Computed values

r2SCAN with semicore states predicts that an O atom (bonded to 2 Ga and 1 Zn at 1.87 to 1.94 Å) in amorphous Ga-Zn oxide (Ga:Zn = 2:1) (defect-free, quenched sample 4) (remark: such values missed their lab check; a learned potential made the glass) has a ¹⁷O C_Q of 5.32 MHz.
LAK on r2SCAN geometries predicts that an O atom (bonded to 1 In, 2 Ga and 1 Zn; 3.06 Å from the defect) at interstitial H (charge +1; as a hydroxyl; nearest metals Ga at 2.4 Å, Ga at 2.4 Å, Zn at 2.4 Å, Ga at 2.8 Å and Zn at 3.1 Å) in amorphous In-Ga-Zn oxide (In:Ga:Zn = 1:4:1) (remark: such values missed their lab check; a learned potential made the glass) has a ¹⁷O C_Q of 2.47 MHz.
LAK on r2SCAN geometries predicts that an O atom (bonded to 3 In and 1 Ga; 2.78 Å from the defect) at an O vacancy holding two H (charge +2; as one H on metal and a hydroxyl; the missing O was bonded to 2 In and 2 Ga; nearest metals Ga at 1.7 Å, In at 2.3 Å, In at 2.4 Å, Ga at 2.6 Å and In at 3.5 Å) in amorphous oxide with a metal composition of In:Ga:Zn = 3:2:1 (remark: such values missed their lab check; a learned potential made the glass) has a ¹⁷O C_Q of 1.24 MHz.
HSE06 on r2SCAN geometries predicts that an O atom (bonded to 1 In, 1 Ga and 1 Zn; 3.16 Å from the defect) at an O vacancy holding one H (charge -1; as H on metal; the missing O was bonded to 2 In, 1 Ga and 1 Zn; nearest metals In at 1.7 Å, Ga at 1.8 Å, Zn at 2.3 Å, In at 2.5 Å and Zn at 3.8 Å) in amorphous oxide with a metal composition of In:Ga:Zn = 4:1:1 (remark: such values missed their lab check; a learned potential made the glass; metals trap two of the electrons, and in HSE06 such forms are almost never as stable as charge +1) has a ¹⁷O C_Q of 5.91 MHz.